Simulation summary

Q: What does HSE06 ΔSCF on r²SCAN+rVV10 geometries give for a surface Hf atom (bonded to 4 O and 2 F, and to Cl of the adsorbate; 3.2 Å below the adsorbate-free surface's top heavy atom) beside intact adsorbed HfCl4 on amorphous HfO2 surface at a coverage of 6.7 F atoms per nm² (coverage 0.84 per nm²) (remark: its lab check passed, but had no case like this; one small patch, and a learned potential made the glass; the surface is metastable, as it has a lower form; its calibration, in a metal, may not carry over; a bond of the surface opens; less sure for a transition metal in a compound)?
A: The BE(Hf 4f7/2) relative to E_vac of the surface prior to adsorption (single-line experimental calibration) is 22.72 eV.